crystal & symmetry & system & theory & remark & result \\
\hline
ordered Sn0.5Ge0.5Se0.625Te0.375 & No. 6 & - & r2SCAN-L & - & electron effective mass 0.25 m0 \\
Cu2Ru3O8 & C2/m & (100) surface, 14.1 Å film & r2SCAN+rVV10 & - & work function φ 5.5 eV \\
ordered In0.75Al0.25As0.5Sb0.5 & No. 156 & Te-for-Sb substitution (site 2 of 2), 1 in 8 & SOGGA & doubtful & substitution energy E_sub 0.0 eV \\
Ba-Pt-Pd compound Ba8Pt3Pd2 & No. 12 & - & r²SCAN & - & density of states N(E) averaged over approximately E_F ± 0.4 eV 0.515 states/eV per atom \\
Mg-Zn-In compound MgZnIn & - & (11-20) thin film, about 9 Å thick, with Tl for the outermost In & HSE12+SOC & - & density of states N(E) averaged over approximately E_F ± 0.2 eV 0.289 states/eV per atom \\
ordered Cs0.5K0.5CdP & No. 164 & (11-20) surface, 4.4 Å film & r²SCAN & - & ionization energy 2.4 eV \\
MoSi2-type Ti2Pd & No. 139 & Cd-for-Ti substitution, 1 in 18 & HSE & - & density of states N(E) averaged over approximately E_F ± 0.4 eV 0.574 states/eV per atom \\
titanium boride (Ti2B) & No. 12 & - & r²SCAN & - & D_calc 4.540 g/cm^3; average nearest-neighbor distance 2.161 Å; a-axis length 11.52 Å; b 3.030 Å; lattice parameter c 4.553 Å; lattice parameter β (conventional cell) 101.1 ° \\
ordered Hf0.5Ti0.5ZrCoSi2 & No. 21 & - & GGA-PBEsol & doubtful: it relaxed to a cell whose proportions differ from the given one's by over 8% & bulk elastic modulus 154 GPa \\
W2MoS4Se2 & P-6m2 & Cr substituting for Mo, 1 in 4 & rVV10 & - & calculated max. energy gap near E_F 0.898 eV; calculated E_gap (HOMO-LUMO) 0.898 eV \\
ordered Mg1.5Zn0.5SnO4 & No. 44 & neutral O-site vacancy (next to 1 Mg, 2 Sn and 1 Zn), 28-atom cell, from the pure elements & r2SCAN+D3(BJ) & - & E_form 4.9 eV \\
ordered Cd0.125Zn0.875Te & No. 156 & neutral Te-site vacancy (site 4 of 8), 48-atom cell, from the pure elements & GGA-PBEsol & - & E_form 1.8 eV \\